Calculated properties

NaPd2Si2 (I4/mmm); PBEsol, Reuss's bound at 300 K; Reuss bulk modulus at 300 K by PBEsol 92 GPa
tetragonal LiAgTe (P4/nmm, #129); DFT-PBEsol; share of the positive part of the expansion at 300 K that modes with a negative Grüneisen parameter cancel, by PBEsol 0.0 %
NbOCl2 (C2); DFT-HSE06; calculated least direct gap 1.93 eV
cubic CaYMg$_2$ (Fm$\bar{3}$m, #225); DFT-r2SCAN; formation energy -0.08 eV per atom
vacancy-ordered double perovskite potassium hexachloropalladate(IV); DFT-HSE06; calculated band gap 2.15 eV
Rb2W4O13 (P21/c); DFT-HSE06; calculated least direct gap 3.95 eV
monoclinic SrTa$_2$V$_2$O$_{11}$ (Cm, #8); DFT-r2SCAN; calculated band gap 3.17 eV
rhombohedral Na$_5$AuSb$_2$ (R$\bar{3}$m, #166); r2SCAN+rVV10; density 4.30 g/cm³; energy above competing phases 11 meV/atom; cohesive energy 2.41 eV/atom
rhombohedral rubidium hexafluoroantimonate (R$\bar{3}$, #148); DFT-r2SCAN; formation energy -2.79 eV per atom
monoclinic HgAuPS$_4$ (C2, #5); r2SCAN+D4; calculated least direct gap 1.71 eV
hexagonal Rb$_2$Te$_2$ (P$\bar{6}$2m, #189), gap: HSE06, wavelength: 500, thickness: 500; r2SCAN+rVV10 with independent particles and HSE06's gap, at long wavelengths; long-wave refractive index by independent particles 2.08; long-wave birefringence by independent particles 0.621
orthorhombic Li$_3$AgS$_2$ (Ibam, #72); DFT-HSE06; calculated least direct gap 3.19 eV; density 3.09 g/cm³; energy above competing phases 10 meV/atom
Zn(SeCN)2 (Fdd2); DFT-r2SCAN; net magnetic moment 0.00 μB per atom
kesterite Na$_2$ZnSnS$_4$; DFT-r2SCAN; electronic permittivity by r2SCAN 4.41
monoclinic RbAsH$_2$ (Pc, #7); DFT-r2SCAN; volume 21.3 Å³ per atom
rhombohedral Sc<sub>4</sub>NaSe<sub>5</sub> (R3m, #160); r2SCAN+rVV10, from the Fermi surface; mean plasma frequency 2.82 eV